Computed values

compound & space group & method & bulk modulus [GPa] \\
\hline
ScTiPtGa & P4mm & HSE06 & 128 \\
PbMg3SSe3 & Pmm2 & PET-OMat-S (machine-learned potential) & 40 \\
NbAlO4 & I4_1md, no. 109 & PET-MAD-S 1.6 (machine-learned potential) & 222 \\
Pb3SnSe4 & Cmmm & GGA-PBEsol & 54 \\
Al2La6O & Fm-3m, no. 225 & HSE03 & 44 \\
In2Zr2N & R-3m, no. 166 & GGA-PBEsol & 114 \\
NbMoVS6 & Cm, no. 8 & rVV10 & 54 \\
LaGd2Pb9 & P-3m1 & GGA-PBEsol & 55 \\
W3SSe5 & P3m1 & GFN1-xTB (tight binding) & 64 \\
CsTaOBrF3 & P1 & HSE06+D3(BJ) & 17 \\
BeNaAs & P4/nmm, no. 129 & PBEsol+D3(BJ) & 56 \\
Sn2Pd3Ag2 & R3m, no. 160 & GGA-PBEsol & 128 \\